Within DFT-PBEsol, a (010) slab of alumotantite (AlTaO₄) (5.6 Å film) is found to have an ionization energy of 7.6 eV.